## Ba3AgIn3 (space group C2/m)
r²SCAN results
mean Bader basin volume (Ba): 33.2 Å³
mean Bader basin volume (Ag): 31.0 Å³
mean Bader basin volume (In): 41.9 Å³

## La3Rh8In (space group R3m)
r²SCAN results
interband ε2 (0.5 eV): 83
interband ε2 (0.75 eV): 60
interband ε2 (1 eV): 54
interband ε2 (1.25 eV): 43
interband ε2 (1.5 eV): 39
interband ε2 (2 eV): 25

## Na2Cd3Cl8 (space group C2/m)
r2SCAN+rVV10 results
electron mass (along b): 0.41 m_e
electron mass (across that direction): 0.44 m_e

## Tl3GeF7 (space group Cm)
r2SCAN+rVV10 shifted to the HSE06 gap results
onset of direct absorption at 1 per μm: 4.76 eV
theoretical onset above band gap: 0.53 eV
onset of direct absorption at 10 per μm: 4.85 eV
direct absorption at 589 nm: 0.00 per μm
efficiency of an ideal solar cell 0.5 μm thick by direct absorption: 0.0 %

## La6PtAg (space group I4/mmm)
r²SCAN results
states at Fermi level with spin-orbit coupling: 1.01 per eV per atom

## Na2PbVBr6 (space group R3)
HSE06 results
theoretical band gap: 3.4 eV

## Sr2Ir2ZnGa (space group Ibam)
r²SCAN results
mean Bader basin volume (Sr): 20.2 Å³
mean Bader basin volume (Ir): 32.9 Å³
mean Bader basin volume (Zn): 14.2 Å³
mean Bader basin volume (Ga): 13.9 Å³

## CsAs4O6I (space group P6/mmm)
HSE06 results
theoretical least direct gap: 4.20 eV
theoretical band gap with spin-orbit coupling: 3.54 eV
theoretical least direct gap with spin-orbit coupling: 4.12 eV

## Sn3Sb2Se6 (space group P-3)
r2SCAN+rVV10 results
elastic constant (C11): 46.1 GPa
elastic constant (C12): 28.0 GPa
elastic constant (C13): 24.7 GPa
elastic constant (C33): 53.8 GPa
elastic constant (C44): 19.1 GPa
elastic constant (C14): 6.2 GPa

## Na3Ag2HP4O14 (space group P-1)
r²SCAN results
electron effective mass: 13.00 m_e

## Rb3Li2YF9 (space group P-3m1)
HSE06 results
theoretical gap of one spin: 9.71 eV

## CsLiTiF6 (space group Pbcn)
r2SCAN shifted to the HSE06 gap results
refractive index at 589 nm (along a): 1.54
refractive index at 589 nm (along b): 1.53
refractive index at 589 nm (along c): 1.52

## Ba2PaVO6 (space group Fm-3m)
r²SCAN results
electrons per atom (filled shells, Ba 5p): 5.9
band centre from the valence band top (filled shells, Ba 5p): -13.02 eV
electrons per atom (filled shells, Pa 6d): 1.7
band centre from the valence band top (filled shells, Pa 6d): -4.88 eV
electrons per atom (filled shells, Pa 5f): 1.6
band centre from the valence band top (filled shells, Pa 5f): -3.81 eV

## LaPdGa3 (space group Cmcm)
r²SCAN results
states at the Fermi level per eV per atom of its element (La 5d): 0.68
states at the Fermi level per eV per atom of its element (La 4f): 0.11
states at the Fermi level per eV per atom of its element (Pd 4d): 0.25
states at the Fermi level per eV per atom of its element (Ga 4s): 0.045
states at the Fermi level per eV per atom of its element (Ga 4p): 0.27

## Ca5AgZn4 (space group P4/mmm)
r²SCAN results
remark: metallic, and in good metals electrons carry most of the heat
bulk over shear modulus: 1.70
longitudinal sound speed: 4.16 km/s
transverse sound speed: 2.39 km/s
mean sound speed: 2.65 km/s
Debye temperature: 272 K
minimum lattice thermal conductivity: 0.59 W/(m K)

## Ba2ZnBiAs (space group Cmc21)
r2SCAN+rVV10 results
shear modulus: 19.0 GPa
Young's modulus: 48.7 GPa
Poisson ratio: 0.28
density: 6.11 g/cm³
hydrostatic bulk modulus: 36.4 GPa
universal anisotropy index: 0.67